First-principles data

With PBE, we obtain for beta-cristobalite SiO2 (I-42d) (at 5 GPa) a static dielectric constant of 4. Experiment gives SiO2 (amorphous, fused quartz) at ambient pressure a static permittivity of 3.9 (at 1 MHz). Calculations on ZrCl4 (C2/c) with PBE+D3(BJ) yield a static dielectric constant of 6. Calculations on Zr2As3PS12 (Pm) (+1.5% shear strain between [001] and [010]) with PBE (remark: doubtful) yield a static dielectric constant of 13. With PBEsol, we obtain for Ba2ZrTiO6 (P4mm) (started as P4mm) a static dielectric constant of 54.